{"formula": "Na₃AgO₂(001)/Si(100) stack", "xc": "r²SCAN+rVV10", "work of interfacial separation [J/m^2]": 1.83, "minimum interfacial distance [Å]": 1.64, "potential step due to the interface dipole [eV]": -3.32}
{"formula": "La₂O₂Te(102)/GaAs(100) stack, fit 4", "xc": "r²SCAN+rVV10", "work of interfacial separation [J/m^2]": 0.640, "minimum interfacial distance [Å]": 1.90, "potential step due to the interface dipole [eV]": -1.75}
{"formula": "ZrSi₂(010)/Li₃Sb(100) stack", "xc": "r²SCAN+rVV10", "remark": "this method failed a lab check: work of separation", "work of interfacial separation [J/m^2]": 1.40}
{"formula": "Pm-3m HoHg(110) on P4/nmm Ba2OTe(001), fit 2", "xc": "r²SCAN+rVV10", "minimum interfacial distance [Å]": 3.09, "potential step due to the interface dipole [eV]": 1.51}
{"formula": "Cu(111)/Ca₂Ge(100) stack, fit 2", "xc": "r²SCAN+rVV10", "remark": "this method failed a lab check: work of separation", "work of interfacial separation [J/m^2]": 1.31}
{"formula": "R-3c IrF3(10-11) on Pbca HfO2(001), fit 2", "xc": "r²SCAN+rVV10 with HSE06 band edges", "Ev(IrF₃) - Ev(HfO₂) [eV]": 3.05, "Ec(IrF₃) - Ec(HfO₂) [eV]": 0.274}
{"formula": "arsenene/BiI₃ bilayer", "xc": "HSE06 with r²SCAN's spin-orbit shift", "calculated band gap Eg of BiI₃ [eV]": 2.16, "calculated band gap Eg of arsenene [eV]": 2.12}
{"formula": "In(101)/FeAl₃Si₂(110) stack, fit 3", "xc": "r²SCAN+rVV10", "work of interfacial separation [J/m^2]": 1.60, "minimum interfacial distance [Å]": 2.64, "Φ(In) − Φ(FeAl₃Si₂) [eV]": -0.408}
{"formula": "Lu₂Ti₂O₇(100) on a SrPo(100) substrate", "xc": "r²SCAN+rVV10 with HSE06 band edges", "Ev(Lu₂Ti₂O₇) - Ev(SrPo) [eV]": -3.15, "Ec(Lu₂Ti₂O₇) - Ec(SrPo) [eV]": -0.370}
{"formula": "P4/nmm BiOBr(001) on R-3c LaAlO3(01-12)", "xc": "r²SCAN+rVV10", "minimum interfacial distance [Å]": 3.09}
{"formula": "WSi₂N₄/ZrSe₃ bilayer", "xc": "r²SCAN+rVV10 with HSE06 band edges", "Ec(WSi₂N₄) - Ec(ZrSe₃) [eV]": 1.61}
{"formula": "CuBS₂(110)/K₂PtS₂(001) stack", "xc": "r²SCAN+rVV10", "work of interfacial separation [J/m^2]": 0.343, "minimum interfacial distance [Å]": 3.06, "potential step due to the interface dipole [eV]": 1.81}
{"formula": "YMg(100)/CaGeN₂(001) stack", "xc": "r²SCAN+rVV10", "remark": "this method failed a lab check: work of separation", "work of interfacial separation [J/m^2]": 3.31}
{"formula": "Cu(100)/AgSbF₆(110) stack", "xc": "r²SCAN+rVV10", "minimum interfacial distance [Å]": 2.07, "potential step due to the interface dipole [eV]": -2.38}
{"formula": "ScNbO₄(111̄)/RbO(011) stack", "xc": "r²SCAN+rVV10", "work of interfacial separation [J/m^2]": 0.340, "minimum interfacial distance [Å]": 2.84, "potential step due to the interface dipole [eV]": 1.86}
{"formula": "Cr(110) on TiO2(110) (rutile structure)", "xc": "r²SCAN+rVV10", "interfacial separation [Å]": 1.20}
{"formula": "URhSi2", "sg": "Pnma", "xc": "r²SCAN", "formation energy [eV atom⁻¹]": -0.8}
{"formula": "V₂Se₉(110)/ZnSe(110) stack", "xc": "r²SCAN+rVV10", "work of interfacial separation [J/m^2]": 0.291, "minimum interfacial distance [Å]": 2.44, "potential step due to the interface dipole [eV]": -0.412}
{"formula": "TaMoN(001)/AlSb(100) interface", "xc": "r²SCAN+rVV10 with HSE06 band edges", "remark": "this method failed a lab check: a barrier's change between two metals on one substrate", "n-type barrier height [eV]": 1.03, "p-type barrier height [eV]": 0.529}
{"formula": "TaC(100)/GeSb₂Te₄(0001) stack", "xc": "r²SCAN+rVV10", "remark": "this method failed a lab check: work of separation", "work of interfacial separation [J/m^2]": 0.647}
{"formula": "WN(0001)/Pd(111) stack, fit 3", "xc": "r²SCAN+rVV10", "work of interfacial separation [J/m^2]": 5.40, "minimum interfacial distance [Å]": 2.43, "Φ(WN) − Φ(Pd) [eV]": 0.119}
{"formula": "WTeS on Mo0.5W0.5S2", "xc": "r²SCAN+rVV10 with HSE06 band edges", "remark": "this method failed a lab check: barrier for holes", "Ev(Mo₀.₅W₀.₅S₂) - Ev(WTeS) [eV]": -0.0461}
{"formula": "ZrH₂(101)/Cu₂CdSiTe₄(103) interface", "xc": "r²SCAN+rVV10 with HSE06 band edges", "remark": "this method failed a lab check: a barrier's change between two metals on one substrate", "n-type barrier height [eV]": 0.340, "p-type barrier height [eV]": 0.800}
{"formula": "Cu(100)/KHoS₂(101̄1) stack", "xc": "r²SCAN+rVV10", "minimum interfacial distance [Å]": 2.31, "potential step due to the interface dipole [eV]": 2.06}